surface step HCOOH* → HCO* + OH* on Ru (0001) precovered by 1.3 (Cp) per nm², 1.59 nm² cell
functional: rev-vdW-DF2
remark: this method missed its lab check on clean surfaces' barriers; any barrier to entering the layer is left out
energy of the transition state relative to the gas-phase reactant: -0.62 eV

NH3* → NH2* + H* on Cp-precovered Ir(111) (1.9 Cp/nm²), 1.61 nm² cell
functional: r2SCAN+rVV10//rev-vdW-DF2
remark: the same calculation in rev-vdW-DF2 missed its lab check on clean surfaces' barriers; the layer has a lower arrangement that the search missed; any barrier to entering the layer is left out
energy of the transition state relative to the gas-phase reactant: 0.11 eV

RhCl(PF3)2(ads) → RhCl(PF3)(ads) + PF3(ads) on H-covered Rh(211), initial H coverage 11.2 atoms nm⁻², 1.78 nm² cell
functional: rev-vdW-DF2
remark: this method missed its lab check on clean surfaces' barriers; an earlier saddle may be higher; a reactant or product has no intact minimum
energy of the transition state relative to the gas-phase reactant: -3.32 eV

elementary step HCOOH* → HCOO* + H* on N(CH3)2-covered Mo(321) with 3.6 preadsorbed N(CH3)2 per nm², 1.11 nm² cell
functional: RPBE//rev-vdW-DF2
remark: any barrier to entering the layer is left out
energy of the transition state relative to the gas-phase reactant: 0.44 eV